Computed values

DFT (PBEsol) predicts that the (100) surface of ZrGeO4 (C2/m) (11.2 Å film) has a surface energy of 0.60 J m⁻².
MACE-MPA-0 (machine-learned potential) predicts that the (101̄0) surface of niccolite (NiAs) (film thickness 6.2 Å) has a surface energy of 0.77 J m⁻².
DFT (PBE) predicts that a (100)-oriented C11b FeAl₂ surface (film thickness 5.9 Å) (remark: doubtful) has a surface energy of 2.45 J m⁻².
DFT (PBEsol) gives a (010)-oriented AuAl surface (P2₁/m, monoclinic) (film thickness 7.0 Å) (remark: doubtful: it includes the strain energy of another functional's geometry) a surface energy of 1.18 J m⁻².
PET-MAD-S 1.6 (machine-learned potential) predicts that the (11-20) surface of Cd2SSe (P3m1) (4.2 Å film) has a surface energy of 0.32 J m⁻².
DFT (PBEsol) predicts that a (010)-oriented Ta₂VC₃ surface (Immm, orthorhombic) (film thickness 8.7 Å) has a surface energy of 1.65 J m⁻².
PET-OMAD-S (machine-learned potential) gives a (010)-oriented ordered Ta₀.₅Nb₀.₅P surface (Pc, monoclinic) (film thickness 9.4 Å) a surface energy of 2.42 J m⁻².
DFT-LDA gives a (112̄0)-oriented CoZnAsBr surface (R3m, rhombohedral) (film thickness 7.0 Å) a surface energy of 0.26 J m⁻².
r2SCAN+D3(BJ) predicts that a (100)-oriented Sr₂ZrTiO₆ surface (I4/m, tetragonal) (film thickness 11.2 Å) (remark: doubtful: it includes the strain energy of another functional's geometry) has a surface energy of 1.42 J m⁻².
DFT (PBE) predicts that a (010)-oriented PtPdSi₂ surface (Pmc2₁, orthorhombic) (film thickness 18.2 Å) has a surface energy of 1.88 J m⁻².
PET-OMat-S (machine-learned potential) predicts that a (112̄0)-oriented Pb₄SnTe₅ surface (R3̄m, rhombohedral) (film thickness 4.5 Å) has a surface energy of 0.15 J m⁻².
r2SCAN meta-GGA gives the (11-20) surface of ZrSiC2 (R3m) (8.2 Å film) a surface energy of 1.38 J m⁻².
revPBE predicts that a (010)-oriented TiSi surface (Cmmm, orthorhombic) (film thickness 6.2 Å) has a surface energy of 1.08 J m⁻².
PET-OMAD-S (machine-learned potential) predicts that a (101̄0)-oriented wurtzite ZnTe surface (P6₃mc, hexagonal) (film thickness 15.1 Å) has a surface energy of 0.28 J m⁻². Experimentally, ZnTe (F-43m) has a surface energy of 0.56 J/m² ((110) face, fracture energy, fracture experiments).
DFT (PBEsol) predicts that the (010) surface of HfGeO4 (Cmmm) (6.7 Å film) (remark: doubtful: it includes the strain energy of another functional's geometry) has a surface energy of 1.04 J m⁻².
PET-OMat-S (machine-learned potential) predicts that a (010)-oriented WMoO₅ surface (Amm2, orthorhombic) (film thickness 3.7 Å) has a surface energy of 0.53 J m⁻².
DFT (PBE) predicts that a (101̄0)-oriented hexagonal ZnSe surface (film thickness 10.3 Å) (remark: doubtful: it includes the strain energy of another functional's geometry) has a surface energy of 0.27 J m⁻². Experimentally, ZnSe (F-43m) has a surface energy of 0.6 J/m² ((110) face, fracture energy, fracture experiments).
PET-OMat-S (machine-learned potential) gives the (100) surface of Pd2Ni3 (C2/m) (11.2 Å film) a surface energy of 1.90 J m⁻².
r2SCAN meta-GGA gives a (001)-oriented NaCl-type YBi surface (film thickness 15.6 Å) (remark: doubtful: it includes the strain energy of another functional's geometry) a surface energy of 0.52 J m⁻².
DFT (PBE) gives a (001)-oriented rutile-type RuO₂ surface (film thickness 6.2 Å) a surface energy of 1.61 J m⁻².
DFT (PBEsol) predicts that the (010) surface of TiNbSi4 (Amm2) (5.3 Å film) has a surface energy of 2.19 J m⁻².
WC predicts that a (110)-oriented beta-Y₂Si₂O₇ surface (C2/m, monoclinic) (film thickness 16.1 Å) (remark: doubtful: it includes the strain energy of another functional's geometry) has a surface energy of 1.02 J m⁻².
DFT (PBEsol) gives a (112̄0)-oriented ScInO₃ surface (R3c, rhombohedral) (film thickness 8.1 Å) a surface energy of 1.43 J m⁻².
DFT (PBE) gives a (001)-oriented PtSiS surface (P2₁3, cubic) (film thickness 5.8 Å) a surface energy of 0.30 J m⁻².